## In$_{2}$Pd, thin film exposing the (111) face, about 7 Å thick, with Zn for the outermost In
HSE06 results
remark: doubtful
density of states within about 0.2 eV of the Fermi level: 0.304 states/eV per atom

## Sn$_{4}$GeSi$_{7}$ (space group #8), neutral silicon vacancy ($\mathrm{V_{Si}}$) (site 2 of 7), 36-atom cell
r²SCAN+SOC results
density of states within about 0.4 eV of the Fermi level: 0.156 states/eV per atom

## (0 1 0) SnSrS$_{2}$ surface (space group #11), 6.2 Å film
HSE12s results
calculated smallest direct gap: 1.143 eV

## (1 0 0) Al$_{4}$Zn$_{4}$Ag$_{3}$ surface (space group #2), 9.4 Å film
r²SCAN+SOC results
work function: 4.36 eV

## SnSi$_{6}$C (space group #1), neutral silicon antisite on the carbon site ($\mathrm{Si_{C}}$), 32-atom cell, from the pure elements
optPBE-vdW results
formation energy: -0.81 eV

## Ge$_{6}$S$_{3}$SeTe$_{2}$ (space group #1)
PBEsol results
calculated gap between filled and empty levels: 0.108 eV

## Co$_{3}$Ti$_{7}$ (space group #186), neutral native titanium interstitial ($\mathrm{Ti_{i}}$), 40-atom cell, Ti-rich
r²SCAN results
formation energy: 1.27 eV

## AlBiO$_{3}$, thin film exposing the (001) face, about 10 Å thick (on the ordered crystal's own axes), with Y for the outermost Bi
HSE06 results
electron affinity: 2.26 eV

## TiSi$_{2}$ (space group #15), niobium incorporated on the titanium sublattice ($\mathrm{Nb_{Ti}}$), 1 in 10
HSE03 results
density of states within about 0.4 eV of the Fermi level: 0.249 states/eV per atom

## Al$_{2}$AgY (space group #12), neutral yttrium vacancy ($\mathrm{V_{Y}}$) (20-fold site), 36-atom cell
HSE06 results
density of states within about 0.4 eV of the Fermi level: 0.452 states/eV per atom

## ordered In$_{0.25}$Ga$_{0.75}$P$_{0.5}$As$_{0.5}$ (space group #160), neutral arsenic antisite on the phosphorus site ($\mathrm{As_{P}}$) (site 3 of 4), 48-atom cell, from the pure elements
r²SCAN+D4 results
remark: doubtful: it includes the strain energy of another functional's geometry
formation energy: 0.03 eV

## (11$\bar{2}$0) Zr$_{3}$YC$_{2}$S$_{2}$ surface (space group #156), 3.4 Å film
r²SCAN results
surface energy: 1.64 J/m2

## Cu$_{3}$CaSi$_{3}$GeO$_{12}$ (space group #148)
GAM results
remark: doubtful
electron effective mass: 4.02 m_e

## Pt$_{3}$Te$_{2}$ (space group #155)
SCAN+rVV10 results
density of states within about 0.2 eV of the Fermi level: 0.313 states/eV per atom

## Na2MnSnO4 (space group #10), V_{Mn}^{0} defect, 32-atom cell, chemical potentials of the pure elements
r²SCAN results
formation energy: 1.97 eV

## Ga$_{2}$Sc$_{4}$O (space group #139)
r²SCAN results
volume: 18.5 Å³/atom